Within r2SCAN+rVV10, HNMe2 adsorbed on 4H-SiC(000-1), with one H on each top C atom (coverage 1.02 per nm², intact) is found to have a minimum nonbonded H(ads)···H(surf) distance of 2.14 angstrom.